Computed values

## InAlSb2 (space group I-42d, #122), Al vacancy (V_Al)
r2SCAN+rVV10 with HSE06 band edges results
remark: further charges may be stable
unpaired electrons (charge +1): 0.00
unpaired electrons (charge -2): 1
unpaired electrons (charge -3): 0.00

## YScO3 (space group Ibca, #73), F substitutional on O (F_O), site 16f at 0.11 0.15 0.87
r2SCAN with HSE06 band edges results
unpaired electrons (charge +1): 0.00
unpaired electrons (charge 0): 1
unpaired electrons (charge -1): 0.00

## Sr3In2P4 (space group Pnnm), In vacancy
r2SCAN+rVV10 with HSE06 band edges results
unpaired electrons (charge +2): 1
unpaired electrons (charge +1): 0.00
unpaired electrons (charge -3): 0.00

## La3GaO6 (space group Cmc21, #36), native Ga interstitial (Ga_i)
r2SCAN with HSE06 band edges results
remark: further charges may be stable
unpaired electrons (charge +3): 0.00
unpaired electrons (charge +1): 0.00
unpaired electrons (charge -2): 1

## CaTa2O(P4O13)(P2O7) (space group C2/m, #12), native Ta interstitial (Ta_i)
r2SCAN with HSE06 band edges results
remark: further charges may be stable
unpaired electrons (charge +5): 0.00
unpaired electrons (charge +4): 1
unpaired electrons (charge +3): 0.00
unpaired electrons (charge +2): 1
unpaired electrons (charge +1): 0.00

## In2AsP (space group I-42d, #122), O substitutional on As (O_As)
r2SCAN+rVV10 with HSE06 band edges results
unpaired electrons (charge +1): 0.00
unpaired electrons (charge 0): 1

## ZnSn2O5 (space group Cmcm), Zn vacancy
r2SCAN with HSE06 band edges results
remark: further charges may be stable
unpaired electrons (charge +2): 0.00
unpaired electrons (charge 0): 0.00
unpaired electrons (charge -1): 1
unpaired electrons (charge -2): 0.00

## BiScTe3 (space group R3m, #160), antisite Te on the Bi sublattice (Te_Bi)
r2SCAN+rVV10 with HSE06 band edges results
remark: further charges may be stable
unpaired electrons (charge +1): 0.00
unpaired electrons (charge 0): 1
unpaired electrons (charge -1): 0.00
unpaired electrons (charge -3): 0.00

## monoclinic SrNb2O6, Nb vacancy (V_Nb), site 4e at 0.48 0.03 0.36
r2SCAN with HSE06 band edges results
unpaired electrons (charge +1): 0.00
unpaired electrons (charge 0): 1
unpaired electrons (charge -5): 0.00

## Mg2C3 (space group C2/m, #12), H in an interstitial position (H_i)
r2SCAN with HSE06 band edges results
unpaired electrons (charge +1): 0.00
unpaired electrons (charge 0): 1
unpaired electrons (charge -1): 0.00

## SrBi2Nb2O9 (space group Cmc21), O vacancy, site 4a at 0 0.3 0.46
r2SCAN with HSE06 band edges results
remark: further charges may be stable
unpaired electrons (charge +2): 0.00
unpaired electrons (charge +1): 1

## MgB2C2 (space group Cmce, #64), vanadium substitutional on Mg, site 8d at 0.15 0 0
r2SCAN with HSE06 band edges results
unpaired electrons (charge +2): 1
unpaired electrons (charge +1): 2
unpaired electrons (charge 0): 3
unpaired electrons (charge -1): 2

## MgHgCd2Se4 (space group I-42m, #121), Li substitutional on Hg (Li_Hg)
r2SCAN+rVV10 with HSE06 band edges results
unpaired electrons (charge +1): 0.00
unpaired electrons (charge 0): 1
unpaired electrons (charge -1): 0.00

## Bi4V2O11 (space group Cm), Ce on Bi's site, site 4b at 0 0.16 0
r2SCAN with HSE06 band edges results
remark: The perfect crystal gains by a distortion that a defect or a carrier set off in another calculation, so it is probably unstable at 0 K, and these numbers are for the undistorted form
unpaired electrons (charge +1): 0.00
unpaired electrons (charge 0): 1
unpaired electrons (charge -1): 2

## ZnAl2Te4 (space group I-4), Al vacancy, site 2b at 0 0 0.5
r2SCAN+rVV10 with HSE06 band edges results
remark: further charges may be stable
unpaired electrons (charge +3): 0.00
unpaired electrons (charge +2): 1
unpaired electrons (charge +1): 0.00
unpaired electrons (charge -1): 2
unpaired electrons (charge -2): 1
unpaired electrons (charge -3): 0.00

## K6Na3GaSb4 (space group P63/mmc), Mg on Na's site
r2SCAN+rVV10 with HSE06 band edges results
remark: further charges may be stable
unpaired electrons (charge +1): 0.00
unpaired electrons (charge 0): 1